Simulation summary

crystal & symmetry & functional & result \\
\hline
Ca4SbTe3 & Pm-3m & r2SCAN+rVV10 & E_form -1.6 eV atom⁻¹ \\
LaNi2B2 & C2/c & r2SCAN & absorption cross section per particle volume (C_abs/V) for a small sphere immersed in water, 400 to 700 nm 17 μm²/μm³; absorption cross section per particle volume (C_abs/V) for a small sphere immersed in water, 700 to 1350 nm 6.1 μm²/μm³ \\